DFT results

| Formula | Symmetry | Case | Theory | Remark | Result |
|---|---|---|---|---|---|
| Zr$_{8}$ON$_{2}$ | C2/m, monoclinic | (0 0 1) surface, terminated by a half-occupied layer of O over Zr$_{4}$N | DFT-r2SCAN | - | surface relaxation Δz of the outer O atoms (relative to the slab center, outward positive) -0.23 Å |
| Sc2HfN2 | R-3m | (10-11) surface, ending in half a plane of Hf over Sc | DFT-r2SCAN | - | surface energy per unit area 2.2 J/m^2 |
| B19 TiPd | - | neutral Pd-site vacancy, Pd-rich regime | DFT-r2SCAN | - | unrelaxed formation energy E$_{f}$ 2.67 eV; change in total magnetic moment 0.0 μB |
| antifluorite Mg$_{2}$Sn | Fm$\bar{3}$m, cubic | Sn-site vacancy | r²SCAN with HSE06 band edges | further charges may be stable | (+2/+1) defect level above the top of the valence band 0.17 eV; (+2/+1) defect level below the bottom of the conduction band 0.03 eV; (+1/0) defect level above the top of the valence band 0.19 eV; (+1/0) defect level below the bottom of the conduction band 0.01 eV |